Simulation summary

Bis(cyclopentadienyl)dimethylhafnium adsorbed on a full inhibitor layer of acetic acid (bound by AcOH → C2H3O2* + ½ H2; 7.4 per nm²) on bare tungsten(110) (slab cell with a surface area of 1.48 nm²) was studied in r²SCAN+rVV10 (remark: not checked against measurements), where its molecular ΔE_ads (negative for binding) equals -0.50 eV.

Within r²SCAN+rVV10, HfCl4 adsorbed on a full inhibitor layer of butanethiol (bound by BuSH + OH* → C4H9S* + H2O; 3.3 per nm²), less one molecule per cell, on amorphous HfO2 with 6.7 OH per 100 Å² of surface (slab cell with a surface area of 1.19 nm²) (remark: not checked against measurements; one patch of a glass that a learned potential made) is found to have a molecular ΔE_ads (negative for binding) of -1.71 eV.

FC6H4NH2 adsorbed on amorphous Al2O3 with 7.2 OH per 100 Å² of surface (slab cell with a surface area of 1.11 nm²) was studied in rev-vdW-DF2//r²SCAN+rVV10 (remark: not checked against measurements; one patch of a glass that a learned potential made; the slab has a lower form), where its molecular ΔE_ads (negative for binding) equals -1.30 eV.

Within rev-vdW-DF2//r²SCAN+rVV10, acetylacetone (enol) adsorbed on bare Ru(0001) (1.01 nm² cell) (remark: this method missed its lab check on desorption) is found to have a molecular ΔE_ads (negative for binding) of -1.67 eV.

Within HSE06-D3(BJ)//r²SCAN+rVV10, tetrakis(dimethylamido)hafnium adsorbed on a full inhibitor layer of methanesulfonic acid (bound by MeSO3H + NH2* → CH3SO3* + NH3; 3.4 per nm²) on amorphous Si3N4 with 4.3 NH2 and 4.3 NH per nm² (1.16 nm² cell) (remark: not checked against measurements; one patch of a glass that a learned potential made; the slab has a lower form) is found to have a molecular ΔE_ads (negative for binding) of -0.85 eV.

Tricarbonyl(trimethylenemethane)ruthenium adsorbed on a full inhibitor layer of HCOOH (bound by HCOOH + OH* → CHO2* + H2O; 1.4 per nm²), less one molecule per cell, on methylated amorphous SiO2 (a model of SiOCH), with 2.8 Si-CH3 and 1.4 OH per nm² (1.45 nm² cell) was studied in optB88-vdW//r²SCAN+rVV10 (remark: not checked against measurements; one patch of a glass that a learned potential made; the slab may have a lower form), where its molecular ΔE_ads (negative for binding) equals -0.67 eV.

(2,4-dimethylpentadienyl)(ethylcyclopentadienyl)ruthenium adsorbed on a full inhibitor layer of acetic acid (bound by AcOH → C2H3O2* + ½ H2; 5.6 per nm²) on bare TiN(100) (1.78 nm² cell) was studied in optB88-vdW//r²SCAN+rVV10 (remark: not checked against measurements; its electronic state is in doubt), where its molecular ΔE_ads (negative for binding) equals -0.75 eV.

Within r²SCAN+rVV10, TaCl5 adsorbed on a full inhibitor layer of butanethiol (bound by BuSH → C4H9S* + ½ H2; 6.1 per nm²), less one molecule per cell, on bare Cu(111) (1.48 nm² cell) (remark: not checked against measurements) is found to have a molecular ΔE_ads (negative for binding) of -0.75 eV.

Within optB88-vdW//r²SCAN+rVV10, bis(ethylcyclopentadienyl)ruthenium adsorbed on a full inhibitor layer of pyridine (bound by pyridine → C5H4N* + ½ H2; 4.6 per nm²) on bare Mo(110) (1.54 nm² cell) (remark: not checked against measurements) is found to have a molecular ΔE_ads (negative for binding) of -0.93 eV.